{"formula": "Au3Ag2Sn", "sg": "C2/m", "xc": "GGA-PBEsol", "Ag-site bond length averaged over the 9 nearest neighbours [Å]": 2.884}